Calculations on orthorhombic WMoNiB2 (Imm2, #44) with r2SCAN meta-GGA yield a quadrupole coupling size (B) of 0.481 MHz and a highest NQR line (B) of 0.252 MHz. With r2SCAN meta-GGA, we obtain for SrCaMg2Sn2 (P3m1) a quadrupole coupling size (Ca) of 0.072 MHz and a highest NQR line (Ca) of 0.015 MHz. Calculations on monoclinic BiBrCl4 (C2/c, #15) with r2SCAN+rVV10 yield a quadrupole coupling size (Br) of 910 MHz and a highest NQR line (Br) of 455 MHz. Calculations on rhombohedral Ca3MnSc3Se8 (R-3m, #166) with r2SCAN meta-GGA yield a quadrupole coupling size (Mn) of 2.47 MHz, a highest NQR line (Mn) of 0.740 MHz, a field gradient Vzz (Sc) of 1.20 ×10²¹ V/m², a field gradient's asymmetry (Sc) of 0.07, a quadrupole coupling size (Sc) of 6.38 MHz and a highest NQR line (Sc) of 1.37 MHz. With r2SCAN meta-GGA, we obtain for monoclinic Ba2ZnSi2O7 (C2/c, #15) a quadrupole coupling size (Zn) of 10.9 MHz, a highest NQR line (Zn) of 3.07 MHz, a field gradient Vzz (Si) of 3.52 ×10²¹ V/m² and a field gradient's asymmetry (Si) of 0.63. Calculations on hexagonal Hf4SiC2S (P-6m2, #187) with r2SCAN meta-GGA yield a quadrupole coupling size (S) of 6.04 MHz and a highest NQR line (S) of 3.02 MHz. With r2SCAN+rVV10, we obtain for monoclinic Bi2CrSe4Cl (C2/m, #12) a quadrupole coupling size (Cr) of 5.81 MHz, a highest NQR line (Cr) of 3.13 MHz, a field gradient Vzz (Cl) of -7.45 ×10²¹ V/m², a field gradient's asymmetry (Cl) of 0.59, a quadrupole coupling size (Cl) of 14.7 MHz and a highest NQR line (Cl) of 7.77 MHz. With r2SCAN meta-GGA, we obtain for monoclinic CaEu2ReO6 (P21/c, #14) a quadrupole coupling size (Re) of 390 MHz and a highest NQR line (Re) of 105 MHz. With r2SCAN meta-GGA, we obtain for PbFCl-type EuOCl a quadrupole coupling size (Cl) of 2.72 MHz and a highest NQR line (Cl) of 1.36 MHz. Calculations on MgGaAl3 (P21/m) with r2SCAN meta-GGA yield a quadrupole coupling size (Ga) of 16.4 MHz and a highest NQR line (Ga) of 8.23 MHz. Calculations on Cs2BeSiS4 (Fddd) with r2SCAN+rVV10 yield a quadrupole coupling size (Be) of 0.018 MHz, a highest NQR line (Be) of 0.009 MHz, a field gradient Vzz (Si) of -0.35 ×10²¹ V/m², a field gradient's asymmetry (Si) of 0.06, a field gradient Vzz (S) of 9.23 ×10²¹ V/m² and a field gradient's asymmetry (S) of 0.56. With r2SCAN meta-GGA, we obtain for orthorhombic CaMnAl4 (Pmma, #51) a quadrupole coupling size (Mn) of 13.3 MHz and a highest NQR line (Mn) of 3.60 MHz. With r2SCAN meta-GGA, we obtain for tetragonal Ba2Pd (I41/amd, #141) a quadrupole coupling size (Pd) of 7.69 MHz and a highest NQR line (Pd) of 2.31 MHz. With r2SCAN meta-GGA, we obtain for ZrGaSb (Fdd2) a quadrupole coupling size (Ga) of 29.8 MHz, a highest NQR line (Ga) of 16.0 MHz, a field gradient Vzz (Sb) of -18.5 ×10²¹ V/m², a field gradient's asymmetry (Sb) of 0.54, a quadrupole coupling size (Sb) of 243 MHz and a highest NQR line (Sb) of 69.2 MHz. Calculations on Ca2Ta2VO8 (C2/c) with r2SCAN+U yield a quadrupole coupling size (Ta) of 500 MHz, a highest NQR line (Ta) of 103 MHz, a field gradient Vzz (V) of -1.82 ×10²¹ V/m², a field gradient's asymmetry (V) of 0.58, a quadrupole coupling size (V) of 2.29 MHz and a highest NQR line (V) of 0.474 MHz. Calculations on hexagonal Sc3Ru2PtGa3 (P-62m, #189) with r2SCAN meta-GGA yield a quadrupole coupling size (Ru) of 67.7 MHz, a highest NQR line (Ru) of 20.3 MHz, a field gradient Vzz (Ga) of 4.18 ×10²¹ V/m², a field gradient's asymmetry (Ga) of 0.25, a quadrupole coupling size (Ga) of 17.3 MHz and a highest NQR line (Ga) of 8.73 MHz. With r2SCAN meta-GGA, we obtain for monoclinic TlAgBe2Cl6 (C2/c, #15) a quadrupole coupling size (Be) of 0.373 MHz and a highest NQR line (Be) of 0.199 MHz. Calculations on monoclinic C6H6IKO4S (P21/c, #14) with r2SCAN+rVV10 yield a quadrupole coupling size (S) of 0.692 MHz, a highest NQR line (S) of 0.394 MHz, a field gradient Vzz (I) of 112 ×10²¹ V/m², a field gradient's asymmetry (I) of 0.18, a quadrupole coupling size (I) of 1871 MHz and a highest NQR line (I) of 558 MHz. With r2SCAN meta-GGA, we obtain for tetragonal NbPtGa2 (P4/mmm, #123) a quadrupole coupling size (Ga) of 31.0 MHz and a highest NQR line (Ga) of 15.9 MHz. Calculations on tetragonal Co2AlSi (P4/mmm, #123) with r2SCAN meta-GGA yield a quadrupole coupling size (Al) of 3.96 MHz, a highest NQR line (Al) of 1.19 MHz, a field gradient Vzz (Si) of 1.36 ×10²¹ V/m² and a field gradient's asymmetry (Si) of 0.00. Calculations on tetragonal HfPdAu (P4/nmm, #129) with r2SCAN meta-GGA yield a quadrupole coupling size (Pd) of 90.3 MHz and a highest NQR line (Pd) of 27.1 MHz. Calculations on Mg8Pd2Zn (C2/m) with r2SCAN meta-GGA yield a quadrupole coupling size (Zn) of 8.01 MHz and a highest NQR line (Zn) of 2.26 MHz. With r2SCAN meta-GGA, we obtain for orthorhombic ZrV2P (Cmcm, #63) a quadrupole coupling size (V) of 3.33 MHz, a highest NQR line (V) of 0.662 MHz, a field gradient Vzz (P) of 0.63 ×10²¹ V/m² and a field gradient's asymmetry (P) of 0.54. Calculations on monoclinic CaNiAl3 (P21/m, #11) with r2SCAN meta-GGA yield a quadrupole coupling size (Ni) of 7.09 MHz and a highest NQR line (Ni) of 3.99 MHz.